At the DFT-PBEsol level, Fe2O8Ti3 in C2/m, #12 shows an electronic DOS in a window of about ±0.4 eV centered on the Fermi energy of 0.497 states/eV per atom, a spin polarization ratio near the Fermi energy of -95.25 % and a largest local spin magnetic moment μ_spin of 3.306 μB. According to DFT-HSE06, the (11-20) surface of BiIn in P63mc, #186 (7.1 Å film) has an E_vac − E_CBM of 3.86 eV.